{"formula": "rhombohedral Na3LuI6", "sg": "R3", "xc": "PBEsol", "hole mass (harmonic mean over directions) [m_e]": 0.719, "shear modulus (Hill average) [GPa]": 5.84, "Young's modulus (Hill average) [GPa]": 15.53, "elastic constant C11 [GPa]": 21.82, "elastic constant C12 [GPa]": 11.35}
{"formula": "orthorhombic Ti2Ga3N5", "sg": "Imm2", "xc": "r²SCAN", "lowest optical phonon at the zone centre (negative if imaginary) [cm⁻¹]": 116.5}
{"formula": "A15 V3Sn", "sg": "Pm-3n", "xc": "HSE12", "density of states within about 0.2 eV of the Fermi level [states/eV per atom]": 0.575}
{"formula": "tetragonal TaFePtPd", "sg": "I-4m2", "case": "(001)-plane biaxial strain: +2%, cell clamped out of plane", "xc": "MS1", "net magnetic moment [μB/atom]": 0.51}